Computed values

c-In2O3, substitutional Co on the In site, on the In site with 6 O neighbours at a mean 2.18 Å, net spin 4 μB at charge 0 and 3 μB at charge -1
functional: DD-r2SCAN
remark: the carrier changes its orbital on the way; a real capture probably passes through an excited state; the host also self-traps holes; such barriers missed their lab check, and real ones can be far lower
Marcus barrier height for hole trapping at the defect with charge -1: 0.62 eV